DFT results

compound; space group; case; theory; remark; result
an isolated pair of neutral Ne and K atoms; -; lowest electronic state found, relative to the separate atoms; scalar-relativistic CCSD(T); not checked against measurements; "interaction energy at a separation of 1.5 Å 8.480 eV; interaction energy at a separation of 1.6 Å 5.702 eV; interaction energy at a separation of 1.8 Å 2.539 eV; interaction energy at a separation of 2 Å 1.133 eV; interaction energy at a separation of 2.2 Å 0.524 eV; interaction energy at a separation of 2.4 Å 0.264 eV"
fluorinated (10-10)-oriented wurtzite ZnO, fluorine areal density 11.9×10¹⁴ cm⁻²; -; ligand transfer F* + SiHCl(CH3)2 → H* + SiFCl(CH3)2, which hands H to a top Zn atom (originally bonded to 4 F and 1 O), 1.34 nm² cell; HSE06-D3(BJ)//r2SCAN+rVV10; "r2SCAN+rVV10 missed its lab check on barriers; other bonds change too; the surface is metastable, as it has a lower form"; "intrinsic activation energy (relative to the adsorbed reactant) 0.61 eV; saddle-point energy relative to the separated reactants 0.00 eV; backward barrier from the adsorbed product state 0.87 eV; overall activation barrier including product desorption (maximum energy increase from any state to a subsequent one) 0.83 eV"
reaction Ru(tmm)(CO)3* → Ru(tmm)(CO)2* + CO* on Ru(10-11); -; tmm: trimethylenemethane; r2SCAN+rVV10//rev-vdW-DF2; this method puts whole depositions too far uphill; ΔE_rxn (species adsorbed separately) -0.85 eV
pristine AlN(10-10) after adsorption of 6.5 HCl/nm²; -; 0.93 nm² cell; rev-vdW-DF2//r2SCAN+rVV10; -; modification-induced vacuum level shift, measured against the potential deep inside the slab 2.04 eV
Al3Sc; Pm-3m; L12 structure, in tension along [100], other stresses relaxed; DFT-r2SCAN; past the first instability in r2SCAN; "lateral strain ε_lat normal to the plane containing the load axis and [010] at 15% longitudinal tensile strain -2.0 %; lateral strain ε_lat normal to the plane containing the load axis and [010] at 17.5% longitudinal tensile strain -2.4 %; lateral strain ε_lat normal to the plane containing the load axis and [010] at 20% longitudinal tensile strain -2.6 %; lateral strain ε_lat normal to the plane containing the load axis and [010] at 22.5% longitudinal tensile strain -2.7 %; lateral strain ε_lat normal to the plane containing the load axis and [010] at 25% longitudinal tensile strain -2.9 %; lateral strain ε_lat normal to the plane containing the load axis and [010] at 27.5% longitudinal tensile strain -3.2 %"
AlF adsorbed on Al/Co-terminated CoAl(110); -; 0.91 nm² cell; r2SCAN+rVV10//rev-vdW-DF2; "not checked against measurements; lies above a mixture of thinner and denser layers in rev-vdW-DF2; the energy of spin polarization is rev-vdW-DF2's; the program warned about an electronic state; the slab's lower magnetic state isn't used"; integral adsorption energy per adsorbate at 4.4 nm⁻² (negative if bound) -3.51 eV
H-covered Ge(111) with one adatom bound to each topmost Ge; -; etch step (*Ge)3GeH + HF(g) → (*Ge)3GeF + H2(g) (HF replacing H), 1.25 nm² cell; r2SCAN+rVV10; its k-points omit Γ, so the gap may be too wide; slab LUMO energy vs. vacuum after reaction, with any gas-phase product removed -3.51 eV
Heusler CuAuZn2; Fm-3m; r2SCAN structure; r2SCAN with spin–orbit coupling; the lattice has imaginary phonons at 295 K in one or more functionals; ⟨vF⟩ 14.0 ×10⁵ m/s
clean silicon (001) 2×1 surface with SB steps of the rebonded type; -; reaction SiH4(g) → SiH3* + H* (dissociative adsorption) at two neighbouring rebonded atoms at a step's foot (bare Si and bare Si), 4.73 nm² cell; rev-vdW-DF2//r2SCAN+rVV10; "r2SCAN+rVV10 missed its lab check on barriers; a structure isn't fully relaxed; its electronic state is in doubt; the steps were kept buckled, though a level form with spins is lower in some methods"; reverse barrier height Eb,rev 1.92 eV
oxygen interstitial in low-density a-InGaZnO4 with a density of 4.75 g cm⁻³; -; at a site where it rests at charge 0 as a peroxide ion, with O bonded to Ga at 1.86 Å, and O bonded to Zn at 1.97 Å, In at 2.14 Å; DFT-r2SCAN; "a learned potential made the glass; not checked against measurements, and a related check on crystals missed; one site in one model"; (0/2-) CTL above the VBM 0.62 eV
Kr–I pair (neutral atoms, isolated); -; lowest electronic state found, relative to the separate atoms; scalar-relativistic PBE0; not checked against measurements; "interaction energy at a separation of 2.2 Å 3.900 eV; interaction energy at a separation of 2.4 Å 1.905 eV; interaction energy at a separation of 2.6 Å 0.891 eV; interaction energy at a separation of 2.8 Å 0.394 eV; interaction energy at a separation of 3 Å 0.160 eV; interaction energy at a separation of 3.25 Å 0.040 eV"
perovskite SrTiO3 with 1 Hf for Ti in 8 formula units; -; stress-free, space group R3, pseudocubic axes a ≤ b ≤ c; DFT-PBEsol; "not checked against measurements; omits the quantum motion that keeps real SrTiO3 non-polar; includes local shifts around the defects"; "mean Ti polar displacement along the a axis 0.070 Å; b component of the average Ti polar displacement 0.070 Å; average Ti polar off-centering along c 0.070 Å"
MnP-type NiSi; Pnma; Sb on Ni's site; DFT-r2SCAN; not checked against measurements; "lowest eigenvalue of the elastic dipole tensor (positive for lattice expansion) 16.4 eV; intermediate principal elastic dipole component (sign convention: positive = expansive) 21.7 eV; largest principal value of the elastic dipole tensor (positive for lattice expansion) 25.6 eV"
amorphous multicomponent oxide with In, Ga and Zn cations in a mole ratio of 3:2:1; -; "12 non-hydroxyl O atoms (those within 4 Å of the defect) at interstitial H (charge +1; as a hydroxyl; nearest metals Ga at 2.4 Å, In at 2.6 Å, Zn at 2.6 Å, Ga at 2.8 Å and In at 3.1 Å)"; DFT-r2SCAN; "not checked against measurements; a learned potential made the glass; without the cell's charged background, about 0.2 eV higher per unit of positive charge"; mean initial-state ΔEB(O 1s) relative to the same atoms with no defect 0.13 eV
Ir(111), with a quarter layer of O in fcc hollows (2×2); -; Zr atom (bonded to 4 N, and to O and Ir of the surface) of intact adsorbed Zr(NMe2)4, coverage 0.98 per nm²; r2SCAN ΔSCF on r2SCAN+rVV10 geometries; "its lab check passed, but had no case like this; its calibration, in a metal, may not carry over; less sure for a transition metal in a compound"; EB(Zr 3d5/2) (EF = 0, calibrated to one experimental line) 180.13 eV
hydroxyl-terminated monoclinic HfO2(-111) with 2.3 terminal and 2.3 bridged OH per nm²; -; "gain peak (mostly the O-H stretch of hydrogen-bonded OH bonded to two Hf; the highest in wavenumber of 3 such) in the infrared difference spectrum (after less before, reacting groups only, field normal to the surface, 20 cm-1 line width) of the step (O)2HfCl2* + H2O → (O)2HfCl(OH)* + HCl (earlier: HfCl4 binds at O-H and loses Cl as HCl, then the grafted group loses Cl as HCl to another O-H), 1.3 nm² cell"; r2SCAN+rVV10; "not checked against measurements; the product may have lower forms"; increase in IIR per cell, reported as one line of the same peak amplitude 14 km/mol
beta-Si3N4; P6_3/m; pair made of a titanium dopant on a silicon site and a nitrogen vacancy, charge -3, spin 1, on the N site with 3 Si at a mean 1.74 Å, about Cs symmetry, nucleus: Si with 3 N at 1.79 to 1.84 Å and 1 Ti at 2.48 Å, 2.48 Å from the atom with the most spin, mean of 2 alike; PBEsol on HSE06 geometries; "the ground state is unsure; the isotropic part lacks core polarization"; "Si-29 contact hyperfine constant 45.5 MHz; ²⁹Si dipolar hyperfine coupling T (A∥ = a_iso + 2T) -1.99 MHz"
MgO; -; phosphorus dopant on an oxygen site, net spin 0 μB at charge +5 and 1 μB at charge +4; DD-r2SCAN; "it has rearranged away from the named sites; one charge is never the lowest (negative U); an unsure charge correction; such values missed their lab check"; "classical (Franck-Condon) emission energy for radiative electron capture at charge +5 3.23 eV; E_opt (vertical), hole photoionization to the valence band from charge +5 5.40 eV"
Ru2Si; Pnma; averaged over orientations, single crystal with fully diffuse surfaces; r2SCAN + a Boltzmann size-effect model; "not checked against measurements; its bulk resistivity comes from a calculation that missed its lab check"; "295 K resistivity of a square nanowire, 5 nm × 5 nm cross-section 70.3 micro-ohm cm; 295 K resistivity of a square nanowire, 10 nm × 10 nm cross-section 56.3 micro-ohm cm; 295 K resistivity of a square nanowire, 20 nm × 20 nm cross-section 49.5 micro-ohm cm; 295 K resistivity of a square nanowire, 50 nm × 50 nm cross-section 45.6 micro-ohm cm"
ZrN(100)-supported Pt_5 cluster (bare support); -; lowest form found, unreacted with the surface; RPBE; "the same calculation in r2SCAN+rVV10 missed its lab check; a larger cell may hold a lower, longer shape; the program warned about an electronic state"; E_(N−1) + E1 − EN (adsorbed clusters and isolated adatom) 0.27 eV
amorphous gallium zinc oxide with an atomic Ga:Zn ratio of 5:1; -; "Ga atom (neighbours O at 1.78, 1.85, 1.85 and 1.88 Å; nearest metal Zn at 2.99 Å; 3.89 Å from the defect) at an O vacancy (charge +1; the missing O was bonded to 3 Ga; nearest metals Ga at 1.6 Å, Ga at 2.0 Å, Ga at 2.1 Å, Zn at 3.1 Å and Ga at 3.1 Å)"; DFT-r2SCAN; "not checked against measurements; a learned potential made the glass; this method's Ga and In couplings were 30 to 70% too small in two measured radicals; the isotropic part lacks core polarization; this form is never the stable one in HSE06"; "⁶⁹Ga isotropic hyperfine coupling constant 50.3 MHz; smallest-magnitude principal value of the ⁶⁹Ga hyperfine tensor 48.6 MHz; ⁶⁹Ga HFC tensor principal value of intermediate magnitude 49.2 MHz; largest-magnitude principal component of the gallium-69 hyperfine interaction 53.1 MHz"
reactant complex of the gas-phase ligand exchange Ru(EtCp)(dmpd) + AlH3 → RuH(EtCp) + AlH2(dmpd); -; "singlet; dmpd: 2,4-dimethylpentadienyl"; r2SCAN-D4//ωB97X-D3(BJ); not checked against measurements; ΔH(298 K) relative to separated reactants -81.3 kJ mol⁻¹
NiSi2; Fm-3m; vacancies created by randomly removing Si atoms, 2.9 per 100 lattice sites, or 4% of the Si sites; DFT-PBEsol; -; "theoretical density 4.85 g/cm³; ΔV/V0 vs. the defect-free crystal with equal site count (uncertainty ≥ 0.5 percentage points) -1.7 %"
amorphous multicomponent oxide with In, Ga and Zn cations in a mole ratio of 1:3:2; -; O atom (bonded to 2 Ga and 1 Zn at 1.83 to 1.95 Å), defect-free, quenched sample 3; LAK on r2SCAN geometries; "such values missed their lab check; a learned potential made the glass"; ¹⁷O quadrupolar coupling constant C_Q 4.83 MHz
surface-hydroxylated (0001) α-Al2O3 (areal density of bridging OH = 15.3 nm⁻²); -; "F atom (bonded to Br; accepting 2 H bonds from O; one of 3 alike) of intact adsorbed BrF3, coverage 0.73 per nm²"; r2SCAN on r2SCAN+rVV10 geometries; less sure, as electrons probably drifted into a level that the hole pulls down; "atoms-in-molecules (AIM) charge on F with the core vacancy present and its charge counted 0.03 e; ΔN_Bader of the adsorbate (core-hole state minus ground state, overestimates charge transfer) 0.23"
polar orthorhombic (Pca21) Hf0.5Zr0.5O2 with Mg on 3.12% of the cation sites and compensating vacancies on 1.56% of the O sites; -; (001) film at -1% biaxial strain, one quasi-random Zr16Hf15MgO63 cell, single domain, axis 1 the long one and 3 along the polarization as counted from fluorite; DFT (LDA); not checked against measurements; d33,f along the film normal -2.81 pm/V
BN; F-43m; Fe on B's site, neutral, 5 unpaired electrons, 1e20 defects/cm³, 300 K, relaxation-time approximation; HSE06 (partly with r2SCAN force constants) + T-matrix and Boltzmann transport; "the same calculation in r2SCAN missed its lab check; leaves out scattering by the defect's spin or reorientation"; "phonon frequency at 50% thermal conductivity accumulation 10 THz; phonon mean free path (MFP) at which cumulative κ reaches 50% of the total 110 nm"
Lu2ReC2; Pnma; axes b < a < c; DFT-r2SCAN; -; "lattice parameter a 6.440 Å; cell length b 4.959 Å; length of lattice vector c 9.621 Å"
amorphous multicomponent oxide with In, Ga and Zn cations in a mole ratio of 1:1:4; -; "O atom (bonded to 2 In and 2 Zn; 3.62 Å from the defect) at interstitial H (charge -1; as a hydroxyl; nearest metals Ga at 2.5 Å, Zn at 2.6 Å, Zn at 2.6 Å, In at 2.6 Å and Zn at 2.7 Å)"; LAK on r2SCAN geometries; "such values missed their lab check; a learned potential made the glass; it may ionize in a larger cell; metals trap two of the electrons, and in HSE06 such forms are almost never as stable as charge +1"; ¹⁷O quadrupolar coupling constant C_Q 1.61 MHz
nitrogen vacancy near the Si4O5N2/Si(001) interface; -; 3.4 Å into the amorphous Si4O5N2 from interface 1, at a site bonded to 3 Si, Fermi level at the VBM of Si, against N2 molecules; HISS; "one site in one model; not checked against measurements"; "E^f (q = 0) 3.89 eV; E^f (q = -1) 5.09 eV"
Si(OSiH3)3-SiH3 (solvent: water); -; before any attack on the bond shown by the dash; ωB97M-V/SMD//B3LYP-D4; -; "Si–Si(leaving group) Wiberg bond index 0.92; central Si atomic charge (IAO) 1.52 e; IAO charge on the leaving Si 0.35 e; E_HOMO -10.285 eV; energy of the lowest unoccupied molecular orbital (which may be diffuse) 0.799 eV"
amorphous multicomponent oxide with In, Ga and Zn cations in a mole ratio of 4:2:3; -; "In atom (neighbours O at 2.06, 2.06, 2.07 and 2.07 Å; nearest metal Ga at 3.18 Å; 4.78 Å from the defect) at an O vacancy (charge +1; the missing O was bonded to 1 In, 1 Ga and 1 Zn; nearest metals Ga at 1.9 Å, Zn at 2.3 Å, In at 2.6 Å, Zn at 3.0 Å and In at 3.5 Å)"; DFT-r2SCAN; "a learned potential made the glass; it may ionize in a larger cell; this form is never the stable one in HSE06"; "site-projected s spin magnetisation (PAW sphere) 0.005 electrons; p-projected spin density integrated over the atomic PAW sphere 0.001 electrons; d-orbital spin population in the atom's PAW sphere 0.000 electrons"